Rb₂ZrClI₃Br₂ (No. 8), +1% uniaxial strain along [001] by r2SCAN → frequency of the lowest Γ-point optical mode (negative values denote imaginary frequencies) 16.80 cm-1, average high-frequency dielectric constant 3.438, long-wavelength refractive index n∞ averaged over polarisation directions 1.854
PtAlSi (No. 129) by SevenNet-0 (machine-learned potential) → frequency of the lowest Γ-point optical mode (negative values denote imaginary frequencies) 82.57 cm-1
PtNi₂Si₃ (No. 123) by HSE06 → frequency of the lowest Γ-point optical mode (negative values denote imaginary frequencies) 40.32 cm-1
GeAs₂STe₃ (No. 160) by rVV10 → frequency of the lowest Γ-point optical mode (negative values denote imaginary frequencies) 14.07 cm-1